Computed values

Within r2SCAN+rVV10, orthorhombic ZnSb(010) on tetragonal CuGaSe2(101) is found to have a work of separation of 0.53 J/m², a shortest nearest-neighbor distance across the interface of 2.40 angstrom and an interface dipole barrier of -0.57 eV. Within r2SCAN+rVV10, the Os(0001)–Hf-terminated HfB2(0001) (aluminium diboride type) interface is found to have a work of separation of 5.92 J/m², a work of adhesion (lesser of the work of separation and twice the metal surface energy) of 5.92 J/m², an equilibrium contact angle of 51 ° and an interfacial distance of 2.42 angstrom. monoclinic NbAs2(20-1) on rhombohedral InGaZnO4(11-20) was studied in r2SCAN+rVV10 (remark: this method failed a lab check: work of separation), where its work of separation equals 0.99 J/m². Within r2SCAN+rVV10, face-centered cubic Pd(111) on rhombohedral Ga7Te10(01-12) (remark: this method failed a lab check: work of separation) is found to have a work of separation of 2.13 J/m².